Simulation summary

Compound; Space group; System; Functional; Remark; Result
gallium zinc oxide (amorphous, 1 Ga per 2 Zn); -; "Zn atom (bonded to 4 O; to 5 O without the defect; 4.00 Å from the defect) at an O vacancy (charge 0; the missing O was bonded to 4 Zn; nearest metals Zn at 1.5 Å, Zn at 1.6 Å, Zn at 1.9 Å, Zn at 2.2 Å and Zn at 3.1 Å)"; LAK on r2SCAN geometries; "such values missed their lab check; a learned potential made the glass"; ⁶⁷Zn quadrupolar coupling constant C_Q 39.4 MHz
RhAl; No. 221; Au diffusion by exchange with a vacancy, occupying the Al lattice site, associated with a missing Al atom; DFT-r2SCAN; -; "Bader charge of Au in the lowest-energy configuration -0.56 e; magnetic moment of Au in the lowest-energy state 0 Bohr magnetons; defect relaxation volume in the ground state -0.3 Å³; shortest Au-Rh distance in the lowest-energy state 2.67 Å; shortest Au-Al distance in the lowest-energy state 2.93 Å"
α-cristobalite SiO2(101) with 4.9 single silanols per nm²; -; "reaction O-WF5* + AcOH → O-WF4(OAc)* + HF (co-reactant's ligand exchange; following O-H* + WF6 → O-WF5* + HF; the grafted W is bonded to one O of the surface), 1.63 nm² cell"; r2SCAN+rVV10; -; "TS bond length of the new H-F bond 1.04 Å; TS bond length of the new W-O bond 1.97 Å; saddle-point distance R(O···H) of the bond broken in the reaction 1.33 Å; saddle-point distance R(W···F) of the bond broken in the reaction 2.66 Å"
S on Si's site with added H near the interface of SiO2 on Si(001) (model 3); -; 3.7 Å into the Si from interface 1; TASK; "one site in one model; one charge is only metastable; the same calculation in HSE06 missed its lab check"; (0/-1) charge transition level above the Si VBM 1.19 eV
MoO₂Cl₂ adsorbed on bare 4H-SiC(11-20); -; undissociated, 0.93 molecules/nm²; HSE06-D3//r2SCAN+rVV10; "the same calculation in r2SCAN+rVV10 missed its lab check; partly dissociated, with a bond stretched by over 18%"; energy of adsorption, negative when adsorption is favorable -5.54 eV
shorted metal-ferroelectric-metal structure of Pca2_1 Hf₀.₅Zr₀.₅O₂(001) with Ti-terminated TiN(111) as top and bottom electrodes; -; t = 8 cation planes, cation-ordered alloy, rock-salt TiN strained to lattice-match the film, sharp single-domain model, P measured from the cubic fluorite phase, 1/2 O vacancies per outermost cation at the top interface, P directed away from the top interface; PBEsol on r2SCAN+rVV10 geometries; "the same calculation in HSE06 missed its lab check; the film became distorted at an interface"; electron Schottky barrier height with polarization pointing toward the interface 0.33 eV
InP (F-43m) with Hg on 6.25% of the In sites (1.2×10²¹ cm⁻³); -; periodic array of neutral dopants, at the undoped r2SCAN+rVV10 lattice, no spin-orbit coupling; TASK on r2SCAN geometries; not checked against measurements; "energy of the VBM above the Fermi level for the undoped host at the same hole concentration, assuming rigid bands 0.286 eV; N(E_F) of the undoped host with rigid bands at the same hole concentration 6.8e+21 per eV per cm³"
silicon vacancy near the interface of Hf₀.₅Zr₀.₅O₂/SiO₂ on the (001) surface of Si; -; in Si, d = 1.7 Å from interface 1 (top Si(001) face/SiO₂), site CN = 4 (Si); DFT-HSE06; "one site in one model; one charge is only metastable; a nearby site is lower; a lower state of another sort isn't counted; the defect moves or rebonds away from this site; includes a wider rearrangement of the stack; this method missed its lab check; includes rebonding"; "vertical CTL (+1 → 0) referenced to the Si VBM 0.95 eV; E_relax after vertical transition (+1 → 0) 1.10 eV; total mass-weighted displacement, +1/0 12.5 amu^½ Å"
SiH₂Cl₂* dissociation to SiHCl₂* + H* on the (10-12) face of Si-terminated TaSi₂ carrying 7.9 CH₃O per nm²; -; slab area 1.53 × 10⁻¹⁴ cm² per cell; RPBE//rev-vdW-DF2; "the layer has a lower arrangement that the search missed; the surface itself rearranges; counts from the reactant's rearranged layer; the top may be too high, as its layer is in a higher form than the reactant's; the search may have missed a lower arrangement of the layer; may include a further rebuilding of the surface; the barrier may be too low, as DFT didn't follow the whole path; it binds differently on the clean surface"; ΔE_a,app (covered − clean), with gas-phase reference states 2.21 eV
reaction MoH2Cp2* → MoH2(Cp)* + (Cp)* on Si-terminated tetragonal MoSi2(112) precovered with 19.4 Mo per nm²; -; slab area 1.65 × 10⁻¹⁴ cm² per cell; RPBE//rev-vdW-DF2; "the surface itself rearranges; DFT didn't follow the whole path"; apparent activation energy relative to the gas-phase reactant -1.59 eV
Bi interstitial in a-Ru₅₀Zr₅₀; -; atom relaxed after insertion at the largest voids, unweighted mean over sites; DFT-r2SCAN; "this method missed its lab check; a learned potential made the glass; single hops understate the barrier to diffusion"; minimum single-hop barrier 1.24 eV
Si at the Σ5 (001) twist grain boundary in bcc W; -; 1.0 solute atoms per nm²; DFT-r2SCAN; this method missed its lab check; solute segregation energy from its most stable site in bulk W to the most favourable segregation site (negative for exothermic segregation) -1.63 eV
the reaction Al(C2H5)(EtCp)* → Al(C2H5)* + (EtCp)* on Al-terminated NiAl(100); -; -; RPBE//rev-vdW-DF2; "an adsorbate's ring lies on the surface, and has nearly left its metal; no saddle, as the path falls straight to the products; the top lies below the separated reactants or products"; maximum energy along the proposed reaction path, relative to the adsorbed reactant -0.02 eV
layered hexagonal Al₀.₆₇Sc₀.₃₃N with its layers held flat and P on 4.17% of the anion sites; -; zero pressure, one Al₃₂Sc₁₆P₂N₄₆ SQS; r2SCAN+rVV10; not checked against measurements; total energy relative to the wurtzite structure 148.7 meV per formula unit
C on Ga's site with added H near the interface of SiO2 on the polar faces of GaN; -; 3.7 Å into the GaN from interface 1, the Ga face, (0001), of GaN against SiO2; DFT-r2SCAN; "one site in one model; the passivant doesn't stay bonded at the defect; not checked against measurements"; defect passivation energy with a reservoir of H₂ molecules and a mid-gap Fermi level in GaN (negative for an exothermic reaction) -0.66 eV
bare rutile SnO2(110); -; ordered monolayer of the phosphonic acid C12H24F3O3P (R-PO(OH)2 → RPO3H* + H*, R = 12,12,12-trifluorododecyl, H* on a surface anion), 4.66 molecules per nm², 2 per cell; rev-vdW-DF2; "not checked against measurements; sensitive to the slab's thickness; not every molecule is bonded to the surface"; "reaction energy per molecule relative to the uncoated surface and gas-phase molecules (negative = favorable) -3.44 eV; area-normalised energy of reaction between the uncoated substrate and the vapour (negative when exothermic) -16.0 eV/nm²"